Simulation summary

Calculations on AlCuMgTe₃ [Cm, no. 8] with DFT-HSE06 yield a Debye characteristic temperature from elastic data of 221.3 K.

Calculations on Fe3Co6Ni2Pd4 [Cm] (Cm order with 67% unlike pairs) with DFT-PBEsol yield a heat of formation of 0.09 eV/atom.